Simulation summary

With r²SCAN, we obtain for Ni6Ir (#63) (remark: the magnetic order is undecided) a largest atomic moment of 0.89 μB, a magnetisation of 0.75 T, a size of the spin polarisation at Fermi level of 62 % and a lead of parallel spins over the best other order of 4 meV per magnetic atom.